Within r²SCAN, the (010) surface of ZnAl2GeN4 (Pmn21) is found to have an ionization energy of 5.5 eV.
The (001) surface of CaAsI (P21/m) was studied in r²SCAN, where its ionization energy equals 4.6 eV.
Within r2SCAN+D4, the (10-2) surface of Bi3SbSe6 (P21/m) is found to have an ionization energy of 5.4 eV.
Within r2SCAN+rVV10, the (10-2) facet of LaGeSe₃ (P2₁/c) is found to have an ionization energy of 5.3 eV.
In experiments on ZnO (P63mc), the ionisation energy is 7.47 eV (valence band maximum relative to vacuum). The (110) surface of ZnO (F-43m) was studied in r²SCAN, where its ionization energy equals 6.1 eV.
Within r²SCAN, the (410) facet of MgCuAs (Pnma) is found to have an ionization energy of 4.5 eV.
The (110) facet of MgSn₂B₂O₈ (P-1) was studied in r2SCAN+rVV10, where its ionization energy equals 7.1 eV.
Within r²SCAN, the (-211) facet of Bi₃Cu₄ScW₈O₃₂ (P-1) is found to have an ionization energy of 5.4 eV.